DFT results

Measurements on MoSe2 (P63/mmc) find a = 3.287, c = 12.929 Å (drysdallite). 2H-molybdenum diselenide was studied in revPBE (remark: it relaxed far from the starting structure), where its lattice constant a equals 3.342 Å and its lattice constant c equals 19.193 Å.
Within PBE+D3, tetragonal pentamolybdenum trisilicide (I4/mcm) is found to have a magnetic moment of 0.0 μB per atom.
Experiment gives ZrO2 (P42/nmc) a = 5.11 Å (tetragonal, face-centred fluorite-type cell). ZrO2 (P42/nmc) was studied in LDA, where its lattice constant a equals 3.557 Å and its lattice constant c equals 5.112 Å.
Experiment gives UO2 (Fm-3m) an ordered moment of 1.8 μB (fluorite, for U, 0 K). UO2 (Fm-3m) was studied in vdW-DF-cx, where its spin moment of U equals 1.67 μB.